Computed values

crystal  space group  system  method  remark  result
MnSb2F12  P-1  sheet, 2 layers  LDA  doubtful  hole effective mass (harmonic mean over directions) 3.350 mₑ
AlZr3  P63/mmc  (0001) slab, slab thickness = 10.0 Å  AM05  -  γ_surf 2.0 J/m^2
rock-salt rubidium fluoride  Fm3̄m  K-on-Rb substitution, on 1 of 16 sublattice sites  PBE  -  cell parameter a 5.725 Å; mean dopant–neighbour distance over the 6 closest atoms 2.792 Å; relative variation of the volume per atom -0.933 %
Ag2PdP2O7  C2/c  F substituting for O (site 2 of 4), 1 in 14  revPBE  -  computed occupied-unoccupied gap 0.000 eV